At the r2SCAN on r2SCAN+rVV10 geometries level, a free-standing (101) film of 8 cation layers cut from polar orthorhombic (Pca21) Hf0.5Zr0.5O2 (polar axis c, Hf and Zr in alternate planes, 1×2 cell, with 1 × (F⁻ added on the positive face and O replaced by F on the negative face) per 74 Å² cell) (remark: not checked against measurements; includes the effect of the field from its faces' net charge) shows an area-normalized excess energy ΔE/2A (average of both faces, relative to the crystal and free HF and H₂O at 0 K) of 1.437 J m-2, a formation energy relative to bulk monoclinic P21/c and gas-phase HF and H₂O at 0 K of 467.3 meV per cation and an energy change ΔE on adding charges to the faces of the bare film by uptake of HF and loss of H₂O (per pair, negative when favoured) of -4.720 eV.
According to LDA on r2SCAN+rVV10 geometries, a slab model of the tetragonal ZrO₂ (100) surface (P42/nmc, free-standing, 8 cation layers) (indexed with a = 3.6 Å, b = 3.6 Å, c = 5.2 Å, slab cell relaxed in plane, per-area values normalized to the as-cut area, no adsorbates) (remark: not checked against measurements; the film left that phase as it relaxed, and what it became depends on the search) has a slab energy in excess of the bulk crystal divided by the total area of both surfaces of 1.054 J m-2, a relative energy with the bulk monoclinic (P21/c) phase set to zero of 362.3 meV per cation and an absolute vacuum-level difference between the two surfaces of 0.00 eV.
At the HSE06 on r2SCAN+rVV10 geometries level, a self-supporting (011)-cut sheet of orthorhombic HfO₂ (polar space group Pmn2_1, No. 31) made up of 4 layers of cations (3.4 × 5.1 × 3.8 Å cell setting, bare surfaces identified by the as-cleaved polarization direction) (remark: not checked against measurements; the film left that phase as it relaxed, and what it became depends on the search) shows a slab energy in excess of the bulk crystal divided by the total area of both surfaces of 0.813 J m-2, a relative energy with the bulk monoclinic (P21/c) phase set to zero of 411.2 meV per cation and a vacuum-level shift on going from the negatively to the positively polarised face of 0.00 eV.